First-principles data

Q: What does r2SCAN meta-GGA give for orthorhombic Ga4Se4TeS [Pmm2, #25]?
A: The calculated band gap is 2.1 eV.

Q: What does DFT-LDA give for tetragonal InPu [P4/mmm, #123]?
A: The calculated band gap is 0.0 eV.